Simulation summary

- Mg2RhAu [P4/mmm], Zn substituting for Au, 1 in 8: PBEsol mean density of states in a window of roughly ±0.4 eV centred on E_F 0.311 states/eV per atom
- 9R-BaRuO3 [R-3m]: HISS mean density of states in a window of roughly ±0.4 eV centred on E_F 0.264 states/eV per atom
- GdNbO4 [C2/c]: PBEsol hole conductivity effective mass (directional harmonic mean) 1.626 m_e, largest on-site spin moment 6.809 μ_B
- WNi2Si3 [Pmc21]: PET-OMat-S (machine-learned potential) Debye temperature from elastic wave velocities 470.2 K
- LaCoSi3(100) surface [I4mm], film thickness 8.3 Å: WC mean density of states in a window of roughly ±0.2 eV centred on E_F 0.520 states/eV per atom
- V2WMoSi8 [P2/m], Sn-for-Si substitution (next to 1 Mo, 5 Si, 2 V and 2 W), 1 out of 16: PBEsol energy of substitution 2.01 eV
- V4AuSiC2 [P-6m2], neutral C antisite on the Si site, 32-site supercell: HSE06 mean density of states in a window of roughly ±0.4 eV centred on E_F 0.451 states/eV per atom
- TlSe-type InGaTe2: r²SCAN ΔH_f -0.36 eV/atom
- Pt5Ni6 [P1], neutral Pt antisite on the Ni site (site 5 of 6), in the nickel-rich limit, using a cell of 33 atoms: PBEsol defect formation enthalpy ΔH_f 0.19 eV
- NbWAl6 [C2/m], neutral C interstitial defect, relative to the pure elements, supercell of 24 atoms: rSCAN (remark: doubtful: it includes the strain energy of another functional's geometry) defect formation enthalpy ΔH_f 1.93 eV
- FePt3Cu4 [P-1]: PBEsol magnetic moment per atom 0.39 μB/atom
- BaCaAsF, film with its surfaces parallel to the (101) planes, thickness t ≈ 8 Å (ordered-cell indices): PBEsol a-axis length 4.715 Å, b 10.50 Å, mean NN distance 2.712 Å, out-of-plane distance between the outermost atoms 7.850 Å
- La2PdGa [P4/mmm], (110) surface, 7.7 Å film: PET-OMat-S (machine-learned potential) surface energy per unit area 0.72 J/m^2
- Fe3Co2Ni2(11-20) surface [R3m], film thickness 3.7 Å: PBEsol magnetic moment per atom 1.92 μB/atom
- Mg2NiSO3 [Amm2]: r²SCAN ΔH_f -1.91 eV/atom
- NbVSi(001) surface [Pnma], film thickness 7.9 Å: r²SCAN mean NN distance 2.492 Å, z_max − z_min of the slab's atomic positions 6.253 Å, shortest interatomic distance 2.439 Å
- Ti4O5 [I4/m], Se-for-O substitution (5-fold site), 1 out of 20: HSE03 mean density of states in a window of roughly ±0.4 eV centred on E_F 0.260 states/eV per atom
- LaAg2Al2(100) surface [I4/mmm], film thickness 6.7 Å: r²SCAN surface energy per unit area 1.21 J/m^2
- Rb2TeO2F4 [I4/m], Cs-for-Rb substitution, 1 out of 8: GAM energy of substitution -0.01 eV
- Ca3Ga2Ge2 [Immm]: r2SCAN+SOC (remark: doubtful: it includes the strain energy of another functional's geometry) ΔH_f -0.71 eV/atom
- TiWB2(010) surface [Pmc21], film thickness 9.0 Å: HSE06 calculated E_gap 0.00 eV
- marcasite-type RuN2: PBEsol+DMFT highest long-lived on-site d-electron moment in the paramagnetic (PM) phase 0.144 μ_B, largest equal-time local magnetic moment of any d shell 1.467 μ_B
- Li2MoOF5 [Cm], neutral F self-interstitial, 27-site supercell: r²SCAN largest displacement of a host atom 1.443 Å
- GeSi3(100) surface [Pmmn], H-capped slab of thickness 11.7 Å: vdW-DF-C09 EA 3.62 eV